layered LiNiO₂ in R3̄m, biaxial ε∥ = -1.5%, (0001) plane by PBE => εzz (z normal to the (0001) plane) 0.962 %
orthorhombic NbPF in Cmmm, -2.4% [010] uniaxial strain by PBEsol (remark: doubtful) => energy difference ΔE with respect to the unstrained lattice 10.04 meV/atom
orthorhombic HfGe₂TaO₈ in C222 by PBE => heat of formation -2.28 eV/atom
tetragonal Sr₂MnFeO₆ (strontium manganese iron oxide) in P4/mmm, biaxial ε∥ = -0.75%, (001) plane by PBE => DOS within ~0.2 eV of EF 0.161 states/eV per atom, spin polarisation of the electronic states near the Fermi level 16.03 %, maximum local spin moment 3.408 μB
La2PbS4 in I-42d, -1.6% biaxial strain in the (110) plane by PBEsol => lattice parameter a 8.693 Å, c-axis lattice parameter 8.506 Å, crystallographic density Dx 6.341 g cm⁻³, average distance from each atom to its closest neighbor 2.873 Å, shortest La nearest-neighbour distance 2.850 Å, longest La–neighbour distance in the first coordination sphere 3.193 Å
Sn3CGe2 in I-4m2 by r²SCAN+rVV10 => DOS within ~0.2 eV of EF 0.102 states/eV per atom
orthorhombic In₃Al₂As₂Sb₃ in Imm2, [001] axis strained by -3%, remaining dimensions unchanged by PBE => energy difference ΔE with respect to the unstrained lattice 6.000 meV/atom, axial stress under uniaxial loading (tensile positive) -2.085 GPa
Ga2Al2N3As in P3m1, +2% uniaxial strain along [11-20] by PBE => DOS within ~0.2 eV of EF 0.133 states/eV per atom, energy difference ΔE with respect to the unstrained lattice 3.286 meV/atom, axial stress under uniaxial loading (tensile positive) 3.614 GPa